First-principles data

At the rVV10 level, the (10-10) surface of NiAs-type VP [P63/mmc] (5.3 Å film) (remark: doubtful: it includes the strain energy of another functional's geometry) shows a surface energy γ of 1.68 J/m².
At the DFT-HSE06 level, the rhombohedral InAlPAs (11-20) surface [#160] (6.2 Å slab) shows a calculated band-gap energy of 1.11 eV.
At the AM05 level, a neutral missing In atom (v(In)) in orthorhombic ordered Sc₀.₇₅In₀.₂₅N [#69] (32-atom host supercell, chemical potentials taken from the elemental phases) (remark: doubtful: it includes the strain energy of another functional's geometry) shows an energy of formation of 4.94 eV.
According to DFT-PBEsol, the hexagonal YNbN₂S (11-20) surface [#187] (5.5 Å slab) has a calculated band-gap energy of 1.08 eV.
At the DFT (LDA) level, monoclinic Sn₃Ge₄C₃ [#8] shows a DOS within ~0.4 eV of E_F of 0.154 states/eV per atom.
At the DFT-PBEsol level, the alpha-gallia (0001) surface (9.0 Å slab) shows a calculated band-gap energy of 2.94 eV. In the lab, bulk Ga2O3 (α, corundum, R-3c) shows a band gap of 5.1 eV.
According to DFT-PBE, a neutral missing Mg atom (v(Mg)) in rutile magnesium difluoride [#136] (-1.6% biaxial strain in the (001) plane, 24-atom supercell) has a mean outward relaxation of the nearest neighbours around the defect of 0.154 Å and a largest displacement magnitude among host-lattice atoms of 0.192 Å.
According to DFT (LDA), a freestanding sheet of monoclinic SnBeS₂ [#8] (layer count 1) (remark: doubtful) has a conduction band minimum below the vacuum level of 4.64 eV.
At the DFT-PBEsol level, the trigonal InAuSb₂ (11-20) surface [#156] (6.4 Å slab) shows an ionization potential (IP) of 4.76 eV.
At the DFT-PBEsol level, the (110) surface of TaNb3 [Fm-3m] (11.6 Å film) (remark: doubtful) shows a DOS within ~0.2 eV of E_F of 1.325 states/eV per atom.
According to DFT-r2SCAN, K substituting for Ba (K(Ba)) in trigonal Ba₃P [#162] (sublattice concentration 1/18) has an a-axis lattice constant of 8.212 Å, a length of lattice vector c of 8.118 Å, a doped-site bond distance d_avg, averaged over the 2 nearest neighbours of 3.360 Å and an atomic volume change ΔΩ/Ω_0 of 0.318 %.
According to DFT-PBE, rhombohedral La₂BiAlO₆ [#148] has a cell volume per atom of 14.1 Å3/atom.
At the PBE+D3 level, the neutral Al self-interstitial (Alᵢ) in monoclinic ordered Ga₀.₂Al₀.₈As [#8] (30-atom supercell) (remark: doubtful) shows a net magnetic moment of the simulation cell (spin only) of 0.329 μ_B and a maximum spin magnetic moment on a single atom of 0.117 μ_B.
According to DFT-PBE, the neutral H interstitial (Hᵢ) in theta-aluminium oxide (60-atom supercell) has a largest displacement magnitude among host-lattice atoms of 0.076 Å.
According to DFT-r2SCAN, the orthorhombic Ga₃Al₂AsSb₄ (100) surface [#44] (4.3 Å slab) has a mean nearest-neighbor separation of 2.551 Å, an extent of the slab's atomic coordinates along the surface normal of 3.103 Å and a closest atom–atom distance of 2.388 Å.
According to MACE-MPA-0+D3(BJ) (machine-learned potential), monoclinic ZrTiP₂Cl₂ [#6] has a K_0 of 25 GPa.
According to SevenNet-0+D3(BJ) (machine-learned potential), a freestanding sheet of trigonal Cd₂PCl [#156] (3-layer-thick film) has a cleavage energy E_cl of 0.25 J/m².
At the WC level, trigonal Ga₂InSb₃ [#156] shows a calculated E_gap (HOMO-LUMO) of 0.000 eV.
At the PBE0 level, monoclinic caustic soda [#11] shows a calculated widest band gap in the vicinity of the Fermi level of 5.591 eV and a calculated E_gap (HOMO-LUMO) of 5.591 eV.
According to PBE+D3, orthorhombic CdZnSiO₄ [#74] has an E_form of -1.83 eV/atom.
According to MACE-MPA-0 (machine-learned potential), orthorhombic Th₂Al₅Pt [#38] has a K_0 of 95 GPa.
At the SevenNet-l3i5+D3(BJ) (machine-learned potential) level, Hf3ZrN4Cl4 [Cm] shows a lowest zone-center optical phonon frequency (negative if imaginary) of 89.05 cm-1.
At the DFT-r2SCAN level, rhombohedral thallium arsenic selenide (Tl₃AsSe₃) [#160] shows an a-axis lattice constant of 10.17 Å and a length of lattice vector c of 7.117 Å. In the lab, it shows a = 9.87, c = 7.094 Å (single crystal).
At the PBEsol+D3(BJ) level, beta-magnesium dichloride shows a c44 of 7.52 GPa and a Voigt-Reuss-Hill Poisson ratio ν_VRH of 0.255.
At the WC level, the (001) surface of rock-salt SrTe [Fm-3m] (13.4 Å film) (remark: doubtful: it includes the strain energy of another functional's geometry) shows a surface energy γ of 0.33 J/m².
At the DFT-PBE level, the tetragonal WGeSi (110) surface [#107] (4.6 Å slab) shows a DOS within ~0.2 eV of E_F of 0.883 states/eV per atom.
According to DFT-PBE, the hexagonal Cu₃Sn (0001) surface [#194] (4.3 Å slab) has a DOS within ~0.2 eV of E_F of 0.487 states/eV per atom.
According to DFT-PBE, monoclinic ordered Hf₀.₅Zr₀.₅N [#6] has a DOS within ~0.4 eV of E_F of 0.311 states/eV per atom.
According to DFT-PBEsol, F substituting for O (F(O)) in rutile-type silicon dioxide (sublattice concentration 1/16) has an a-axis lattice constant of 4.258 Å, a length of lattice vector c of 2.722 Å, a doped-site bond distance d_avg, averaged over the 3 nearest neighbours of 1.969 Å and an atomic volume change ΔΩ/Ω_0 of 4.518 %.
According to DFT-PBEsol, monoclinic LiCuO₂ [#12] has a cell volume per atom of 9.3 Å3/atom.
At the DFT-PBEsol level, the (10-10) surface of TiCoSi [P-62m] (15.5 Å film) shows a mean nearest-neighbor separation of 2.385 Å, an extent of the slab's atomic coordinates along the surface normal of 14.40 Å and a closest atom–atom distance of 2.267 Å.
According to DFT-PBEsol, hexagonal BaPtSb [#187] (remark: doubtful) has a DOS within ~0.4 eV of E_F of 0.555 states/eV per atom.